| Formula | System | Method | Remark | Result |
|---|---|---|---|---|
| a-InGaZnO4 obtained at a quenching rate of 270 K ps⁻¹ | O atom (bonded to 2 In and 1 Ga; 2.07 Å from the defect) at interstitial H (charge +1; as a hydroxyl; nearest metals In at 2.7 Å, Zn at 2.8 Å, In at 2.8 Å, In at 3.1 Å and In at 3.1 Å) | DFT-r2SCAN | such values missed their lab check; a learned potential made the glass; includes a lasting rearrangement of the glass | quadrupole coupling C_Q of ¹⁷O 3.66 MHz; field-gradient asymmetry η 0.42 |
| amorphous gallium-zinc oxide (1:5 Ga:Zn) | O atom (bonded to 4 Zn; 2.87 Å from the defect) at an O vacancy (charge 0; the missing O was bonded to 4 Zn; nearest metals Zn at 1.5 Å, Zn at 1.7 Å, Zn at 2.0 Å, Zn at 2.1 Å and Zn at 2.8 Å) | LAK on r²SCAN geometries | such values missed their lab check; a learned potential made the glass | quadrupole coupling C_Q of ¹⁷O 1.70 MHz |
| amorphous In-Ga-Zn oxide (In:Ga:Zn = 5:1:3) | O atom (bonded to 2 In and 2 Zn; to 2 In and 1 Zn without the defect; 3.08 Å from the defect) at interstitial H (charge +1; as a hydroxyl; nearest metals Zn at 2.6 Å, In at 2.8 Å, Zn at 2.8 Å, In at 2.9 Å and Ga at 3.0 Å) | HSE06 on r²SCAN geometries | such values missed their lab check; a learned potential made the glass; includes a lasting rearrangement of the glass | quadrupole coupling C_Q of ¹⁷O -3.48 MHz |
| amorphous gallium-zinc oxide (5:1 Ga:Zn) | O atom (bonded to 4 Ga; 3.63 Å from the defect) at interstitial H (charge -1; as H on metal; nearest metals Ga at 1.6 Å, Ga at 2.5 Å, Ga at 2.8 Å, Ga at 3.0 Å and Ga at 3.3 Å) | LAK on r²SCAN geometries | such values missed their lab check; a learned potential made the glass; usually not the lowest form at this charge | quadrupole coupling C_Q of ¹⁷O 2.09 MHz |
| amorphous In2O3 | O atom (bonded to 3 In at 2.06 to 2.23 Å), defect-free, quenched sample 3 | LAK on r²SCAN geometries | such values missed their lab check; a learned potential made the glass; the sign means little, as η is near 1 | quadrupole coupling C_Q of ¹⁷O 1.70 MHz |
| amorphous multicomponent oxide with In, Ga and Zn cations in a mole ratio of 4:1:1 | O atom (bonded to 3 In and 1 Zn; 3.84 Å from the defect) at interstitial H (charge -1; as H on metal; nearest metals In at 1.8 Å, Zn at 2.1 Å, In at 2.6 Å, Zn at 2.8 Å and In at 3.0 Å) | DFT-r2SCAN | such values missed their lab check; a learned potential made the glass; usually not the lowest form at this charge | quadrupole coupling C_Q of ¹⁷O -2.00 MHz; field-gradient asymmetry η 0.38 |
| amorphous multicomponent oxide with In, Ga and Zn cations in a mole ratio of 4:2:3 | O atom (bonded to 2 In and 1 Ga; 2.62 Å from the defect) at an O vacancy holding two H (charge +2; as one H on metal and a hydroxyl; the missing O was bonded to 3 In; nearest metals In at 2.1 Å, In at 2.5 Å, Zn at 2.8 Å, In at 2.9 Å and Zn at 3.4 Å) | LAK on r²SCAN geometries | such values missed their lab check; a learned potential made the glass | quadrupole coupling C_Q of ¹⁷O 5.23 MHz |
| amorphous In-Ga-Zn oxide (In:Ga:Zn = 2:1:2) | O atom (bonded to 1 In and 2 Ga; 1.79 Å from the defect) at interstitial H (charge +1; as a hydroxyl; nearest metals Ga at 2.3 Å, Zn at 2.5 Å, In at 2.5 Å, Ga at 2.6 Å and Zn at 2.9 Å) | DFT-r2SCAN | such values missed their lab check; a learned potential made the glass | quadrupole coupling C_Q of ¹⁷O 4.33 MHz; field-gradient asymmetry η 0.51 |
| amorphous In-Ga-Zn oxide (In:Ga:Zn = 10:1:1) | O atom (bonded to 3 In; 3.38 Å from the defect) at an O vacancy (charge +2; the missing O was bonded to 4 In; nearest metals In at 2.1 Å, In at 2.4 Å, In at 2.6 Å, In at 2.6 Å and Zn at 3.4 Å) | HSE06 on r²SCAN geometries | such values missed their lab check; a learned potential made the glass | quadrupole coupling C_Q of ¹⁷O 5.20 MHz |
| amorphous gallium-zinc oxide (2:1 Ga:Zn) | O atom (neighbours Ga at 1.80 Å (which has 4 O), Ga at 1.85 Å (4 O), Zn at 2.00 Å (4 O); 3.36 Å from the defect) at an O vacancy (charge +2; the missing O was bonded to 2 Ga and 1 Zn; nearest metals Zn at 2.6 Å, Ga at 2.9 Å, Ga at 3.0 Å, Ga at 3.1 Å and Ga at 3.2 Å) | LAK on r²SCAN geometries | such values missed their lab check; a learned potential made the glass | quadrupole coupling C_Q of ¹⁷O 3.52 MHz; field-gradient asymmetry η 0.79 |